At the HSE06+D3 level, a sheet of Ge2PtS2Te2 (C2/m, monoclinic) (thickness of 3 layers) shows a calculated min. direct gap of 1.323 eV. According to HSE12s+SOC, a Cu2HgSiS3Se(010) slab (Cm, monoclinic) (film 15.5 angstroms in thickness) has a calculated min. direct gap of 1.985 eV. At the LDA level, an ordered Sc0.25In0.25Al0.5N(11-20) slab (P3m1, trigonal) (film 8.3 angstroms in thickness) shows a calculated min. direct gap of 1.442 eV. At the TM level, a HfZrN2O(100) slab (I4mm, tetragonal) (film 8.0 angstroms in thickness) shows a calculated min. direct gap of 2.913 eV. At the N12 level, Cd2HgS3 (Cmc21, orthorhombic) shows a calculated min. direct gap of 0.827 eV. At the HSE06 level, a Sc5GaN6(010) slab (C2/m, monoclinic) (film 14.1 angstroms in thickness) shows a calculated min. direct gap of 1.701 eV. According to HSEsol, the (11-20) surface of BeZnS2 (Cm) (3.6 Å film) has a calculated min. direct gap of 4.835 eV. According to r2SCAN+D3(BJ)-ATM, Li2BaGeO4 (I-42m, tetragonal) has a calculated min. direct gap of 4.667 eV. According to mBEEF, ScAgTe2 (R3m, rhombohedral) has a calculated min. direct gap of 1.390 eV. At the HSE06+D3 level, ordered HfS1.5Te0.5 (Pm, monoclinic) shows a calculated min. direct gap of 0.690 eV. At the HSE12s+SOC level, a K5AuCl4(110) slab (C2/m, monoclinic) (film 12.6 angstroms in thickness) shows a calculated min. direct gap of 3.751 eV. According to HSE06, the (001) surface of monoclinic GeO2 (P21/c) (9.6 Å film) has a calculated min. direct gap of 4.014 eV. Experiment gives bulk GeO2 (rutile, P42/mnm) a band gap of 4.68 eV.